Calculated properties

Q: What does r2SCAN+rVV10 give for Hg1 Si1 Te4 Tl2 (space group I-42m)?
A: The density is 7.58 g/cm^3, the E_hull (compound itself excluded from the hull) is -19 meV per atom and the atomisation energy per atom is 2.79 eV per atom.
In the lab, Hg1 Si1 Te4 Tl2 (I-42m) shows a density of 7.687 g/cm³ (tetragonal, X-ray density).

Task: estimate the r²SCAN result for Ca3Ag4Al7 (space group Immm).
Answer: magnetic moment per atom 0.00 Bohr magnetons per atom

Task: estimate the r2SCAN+DMFT at 600 K with a fixed double counting result for LuTaC2 (space group R-3m).
Answer: magnetic-ion character at the poorer band edge in DMFT, set to 0 if gapless or if a wide band determines the gap 0.00 %

Q: What does r²SCAN give for the (110) surface of Ta3Nb2B6 (space group Amm2)?
A: The work function is 4.25 eV.

Task: estimate the r²SCAN result for Fe8 Ir1 (space group I4/mmm).
Answer: mean atomic volume 12.2 Å^3/atom

Q: What does HSE give for Al(IO₃)₃ (aluminum iodate) (space group P6₃)?
A: The computed band gap is 4.94 eV.

Q: What does r²SCAN give for O7 Ra2 Ru2 (space group R-3m)?
A: The density is 7.92 g/cm^3, the E_hull (compound itself excluded from the hull) is 298 meV per atom and the atomisation energy per atom is 4.80 eV per atom.

Task: estimate the r²SCAN result for Bi1 Sr2 (space group I4/mmm).
Answer: magnetic moment per atom 0.00 Bohr magnetons per atom

Q: What does PBEsol+DMFT at 600 K with a fixed double counting, paramagnetic give for C3 Hf2 Ta2 (space group C2/m)?
A: The DMFT gap in the paramagnetic phase is 0.0 eV, the DMFT mass enhancement 1/Z is 1.04, the Sommerfeld coefficient γ per formula unit from DMFT is 5.2 mJ/(mol K²), the largest DMFT instantaneous local moment m_inst along the spin quantisation axis is 1.63 μB and the largest long-lived local moment along one axis in paramagnetic DMFT is 0.01 μB.

Q: What does r²SCAN give for Ge4 Ti5 (space group Pnma)?
A: The magnetic moment per atom is 0.00 Bohr magnetons per atom.

Q: What does r²SCAN give for the Co1 Hf2 Tc1 (111) surface (space group Fm-3m)?
A: The E_surf is 2.63 J m⁻².

Task: estimate the r²SCAN result for Cu1 In1 Se4 Zn2 (space group Cm).
Answer: shear modulus G 26 GPa and Young's modulus E 68 GPa